DFT results

Crystal  System  Theory  Remark  Result
β-Ga2O3 (C2/m) with Ta on 4.17% of the Ga sites (1.6×10²¹ cm⁻³)  periodic array of neutral dopants, site beside 6 O, at the undoped r2SCAN lattice, no spin-orbit coupling  HSE06 on r2SCAN geometries  not checked against measurements  theoretical band gap of the undoped host 4.149 eV
In2O3 (Ia-3) with Ga on 6.25% of the In sites (1.9×10²¹ cm⁻³)  periodic array of neutral dopants, site beside 6 O, at the undoped r2SCAN lattice, site symmetry -3, no spin-orbit coupling  r2SCAN meta-GGA  not checked against measurements  theoretical band gap of the undoped host 1.647 eV
2H-WSe2 (P63/mmc) with Ta on 2% of the W sites (3.2×10²⁰ cm⁻³)  bulk layered crystal, periodic array of neutral dopants, at the undoped r2SCAN+rVV10 lattice, no spin-orbit coupling  LAK on r2SCAN+rVV10 geometries  not checked against measurements  theoretical band gap of the undoped host 1.201 eV
4H-SiC (P63mc) with Bi on 6.25% of the C sites (3.0×10²¹ cm⁻³)  periodic array of neutral dopants, site beside 4 Si (hexagonal), at the undoped r2SCAN lattice, site symmetry 3m, no spin-orbit coupling  HSE06 on r2SCAN geometries  not checked against measurements  theoretical band gap of the undoped host 3.137 eV
SiGe (F-43m) with Ga on 6.25% of the Ge sites (1.5×10²¹ cm⁻³)  ordered alloy, periodic array of neutral dopants, at the undoped r2SCAN lattice, no spin-orbit coupling  r2SCAN meta-GGA  not checked against measurements  theoretical band gap of the undoped host 0.774 eV
3C-SiC (F-43m) with Al on 0.926% of the Si sites (4.5×10²⁰ cm⁻³)  periodic array of neutral dopants, at the undoped r2SCAN lattice, no spin-orbit coupling  LAK on r2SCAN geometries  not checked against measurements  theoretical band gap of the undoped host 2.135 eV
R3m InGaZnO4 with 25% of the Ga atoms replaced by W (3.1×10²¹ cm⁻³)  non-SOC calculation, crystal with distinct Ga and Zn layers, ordered array of charge-neutral dopants, local symmetry C_s, undoped lattice constants from r2SCAN  HSE06 on r2SCAN geometries  not checked against measurements  theoretical band gap of the undoped host 2.996 eV
Si3Ge (P-4m2) with Sb on 2.08% of the Ge sites (2.5×10²⁰ cm⁻³)  ordered alloy, periodic array of neutral dopants, at the undoped r2SCAN lattice, no spin-orbit coupling  LAK on r2SCAN geometries  not checked against measurements  theoretical band gap of the undoped host 0.929 eV
Si3Ge (P-4m2) with P on 6.25% of the Ge sites (7.5×10²⁰ cm⁻³)  ordered alloy, periodic array of neutral dopants, at the undoped r2SCAN lattice, no spin-orbit coupling  r2SCAN meta-GGA  not checked against measurements  theoretical band gap of the undoped host 0.553 eV
InGaZnO4 (R3m) with W on 25% of the Zn sites (3.1×10²¹ cm⁻³)  crystal with Ga and Zn in separate layers, periodic array of neutral dopants, at the undoped r2SCAN lattice, site symmetry m, no spin-orbit coupling  HSE06 on r2SCAN geometries  not checked against measurements  theoretical band gap of the undoped host 2.996 eV
heavily doped Ge (Fd-3m) with Te substituting for 1.85% of the host atoms (8.1×10²⁰ cm⁻³)  non-SOC calculation, ordered array of neutral impurities, host at its undoped r2SCAN lattice constants, conduction band edge defined at L  TASK on r2SCAN geometries  not checked against measurements; the band edge that is followed isn't the host's outermost in this method  theoretical band gap of the undoped host 0.785 eV
3C-SiC (F-43m) with Al on 3.7% of the Si sites (1.8×10²¹ cm⁻³)  periodic array of neutral dopants, at the undoped r2SCAN lattice, no spin-orbit coupling  r2SCAN meta-GGA  not checked against measurements  theoretical band gap of the undoped host 1.720 eV
1.3×10²¹ cm⁻³ B-doped SiC (polytype 4H, P63mc, C-site dopant fraction 2.78%)  ordered neutral k-site dopants, 4 Si neighbors, undoped-host lattice (r2SCAN), site sym. 3m, w/o SOC  LAK on r2SCAN geometries  not checked against measurements  theoretical band gap of the undoped host 3.008 eV
zinc-blende SiC (3C, F-43m) with 6.25% Ge substitution on the Si sublattice (3.0×10²¹ dopants/cm³)  without spin-orbit coupling, periodic arrangement of neutral dopant atoms, undoped bulk r2SCAN cell dimensions  TASK on r2SCAN geometries  not checked against measurements  theoretical band gap of the undoped host 1.990 eV; theoretical gap between the doped cell's filled and empty bands (at the sampled k-points) 2.017 eV
In2O3 (Ia-3) with Si on 3.12% of the In sites (9.5×10²⁰ cm⁻³)  periodic array of neutral dopants, site beside 6 O, at the undoped r2SCAN lattice, site symmetry -3, no spin-orbit coupling  LAK on r2SCAN geometries  not checked against measurements  theoretical band gap of the undoped host 1.913 eV
In2O3 (Ia-3) with Cl on 4.17% of the O sites (1.9×10²¹ cm⁻³)  periodic array of neutral dopants, at the undoped r2SCAN lattice, no spin-orbit coupling  LAK on r2SCAN geometries  not checked against measurements  theoretical band gap of the undoped host 1.915 eV